Calculated properties

## C15H15FN4O2S2 (space group P-1)
HSE06 results
calculated E_g^dir: 3.75 eV
calculated E_g^SOC: 3.71 eV

## B2O6Ra2Yb (space group C2/m)
HSE06 results
calculated E_g^dir: 1.65 eV
calculated E_g^SOC: 1.06 eV
calculated smallest direct gap including spin–orbit coupling (SOC): 1.08 eV

## Fr2H12N6Sn (space group P-3)
r2SCAN results
calculated E_g^dir: 2.91 eV
calculated E_g^SOC: 2.84 eV
calculated smallest direct gap including spin–orbit coupling (SOC): 2.84 eV

## Br11Nb4Rb (space group Pmma)
HSE06 results
calculated E_g^dir: 1.16 eV
calculated E_g^SOC: 1.10 eV

## C16H15N3O6 (space group P1)
HSE06 results
calculated E_g^dir: 2.77 eV
calculated E_g^SOC: 2.63 eV

## Ag2Ba2Se5Th (space group C2/m)
HSE06 results
calculated E_g^dir: 1.96 eV
calculated E_g^SOC: 1.65 eV
calculated smallest direct gap including spin–orbit coupling (SOC): 1.94 eV

## Cl9K2O2Pr4 (space group P21/m)
HSE06 results
remark: 4f levels left out
calculated E_g^dir: 1.14 eV

## O11Si4V2 (space group P-1)
HSE06 results
calculated E_g^dir: 3.32 eV

## Ca6Co5O15 (space group C2)
HSE06 results
calculated E_g^dir: 2.62 eV

## Ba2IP (space group R-3m)
HSE06 results
calculated E_g^dir: 1.91 eV
calculated E_g^SOC: 1.88 eV
calculated smallest direct gap including spin–orbit coupling (SOC): 1.88 eV

## C13H14O2S2 (space group P-1)
HSE06 results
calculated E_g^dir: 3.32 eV
calculated E_g^SOC: 3.32 eV

## Mg2O4Ti (space group Pbam)
HSE06 results
calculated E_g^dir: 4.24 eV
calculated E_g^SOC: 4.24 eV